DFT results

## Sc3PdO [#63]
r²SCAN results
electronic density of states near the Fermi level (within about 0.2 eV): 0.808 states/eV per atom

## TiZnIn2 [P4/mmm]
PET-OMat-S (machine-learned potential) results
stiffness matrix element C44: 40.76 GPa
ν_H: 0.283

## Y2ZnIn [P4/mmm], (110) surface, 5.1 Å film
r2SCAN+SOC results
remark: doubtful
electronic density of states near the Fermi level (within about 0.2 eV): 1.142 states/eV per atom

## scandium aluminate perovskite [#62], La on the Sc site, 1 in 8
r2SCAN+rVV10 results
theoretical largest E_g near the Fermi energy: 4.994 eV
theoretical gap between the highest occupied and lowest unoccupied levels: 4.994 eV